Calculated properties

We ran ωB97X-D3(BJ) on gaseous Hf(OSiH2OSiH2CH3)(CH3O)(MeCp)2 and found that its dipole moment is 3.36 D.
When the etch step (*Ge)2GeF2 + HCl(g) → (*Ge)GeClF2 + *GeH (HCl breaking the Ge-Ge back bond; once the site has reacted with 1 HF) on (2×1)-reconstructed Ge(100) surface with each dimer atom capped by a single H (periodic slab with a lateral area of 1.28 nm²) is calculated with transition-state theory on rev-vdW-DF2//r2SCAN+rVV10 (remark: r2SCAN+rVV10 missed its lab check on barriers), the log10 of the forward rate per vacant site (s⁻¹) from the gas at a reactant partial pressure of 1 Torr and 25 °C is -19.4, the log10 of the forward rate per vacant site (s⁻¹) from the gas at a reactant partial pressure of 1 Torr and 250 °C is -9.7, the log10 of the forward rate per vacant site (s⁻¹) from the gas at a reactant partial pressure of 1 Torr and 600 °C is -4.5, the log10 of the rate constant in s⁻¹ for reaction from the adsorbed state at 25 °C is -14.4, the log10 of the rate constant in s⁻¹ for reaction from the adsorbed state at 250 °C is -3.0 and the log10 of the rate constant in s⁻¹ for reaction from the adsorbed state at 600 °C is 3.1.
When the aqueous cleavage of the Si-O bond of Si(OSiH3)2(OH)-OSiH3 (a cluster model of SiO2) by H2F3⁻ (3 further explicit waters, etchant at 1 mol/L, associative path) is calculated with r2SCAN-D4/SMD//B3LYP-D4 (remark: this method missed its lab check), the G(product complex) − G(separated reactants) at 25 °C is 12.7 kJ/mol.
We ran ωB97X-D3(BJ) on the gas-phase formation of SiCl3NHNH2 and HCl from SiCl4 and N2H4 by protonolysis and found that its newly formed Si–N bond distance in product 1 is 1.68 Å, its Mayer bond order of the new Si-N bond in the first product is 1.37, its Hirshfeld partial charge on the Si atom of the first product is 0.37 e, its d(H–Cl) of the new bond in the second product is 1.28 Å and its Mayer bond index for the H-Cl bond formed in the second product is 0.99.
When a Ga atom (neighbours O at 1.91, 1.93, 1.93, 1.96 and 1.97 Å; nearest metal Zn at 2.77 Å; 3.17 Å from the defect) at interstitial H (charge +1; as a hydroxyl; nearest metals Zn at 2.5 Å, Zn at 2.5 Å, Zn at 2.7 Å, Zn at 2.9 Å and Zn at 3.2 Å) in gallium zinc oxide (amorphous, 1 Ga per 2 Zn) is calculated with LAK ΔSCF on r2SCAN geometries (remark: not checked against measurements; a learned potential made the glass; includes a lasting rearrangement of the glass; without the cell's charged background, about 0.2 eV higher per unit of positive charge), the Ga 2p core-level shift (CLS) from the mean Ga binding energy in the pristine film is -0.11 eV.
We ran DFT-r2SCAN on AlN (wurtzite), Ca content 16.7% and Sn content 16.7% of cation sites (0 GPa, Al32Ca8Sn8N48 quasirandom supercell, single configuration) and found that its piezoelectrically stiffened longitudinal sound velocity along the c axis is 8.42 km/s.
When interstitial O in bixbyite In2O3 (Ia-3) (in its lowest form at each charge) is calculated with DFT-r2SCAN (remark: not checked against measurements), the relaxation volume in charge state 0 is 8.0 Å3, the biaxial strain coefficient of the defect formation energy ((001) plane, tensile positive), lowest value over all orientations, charge state 0 is -107 meV/%, the upper bound over defect orientations of the formation energy change per unit tensile biaxial strain in the (001) plane, defect charge 0 is -55 meV/%, the minimum ∂E_form/∂ε over orientations, uniaxial tension along [110] with lateral relaxation, charge state 0 is -66 meV/% and the strain sensitivity of the defect formation energy under [110] uniaxial tensile stress, signed maximum over orientations (q = 0) is -6 meV/%.
When a surface Cu atom (bonded to 9 Cu, and to O of the adsorbate; level with the adsorbate-free surface's top heavy atom; one of 3 alike) beside intact adsorbed SO2 on clean Cu(111) (areal coverage of 1.14 per square nanometer) is calculated with PBEsol ΔSCF on r2SCAN+rVV10 geometries, the Cu 2p3/2 BE (vs. EF, one-point calibration to experiment) is 932.51 eV and the XPS chemical shift of Cu 2p3/2 from the substrate component is -0.30 eV.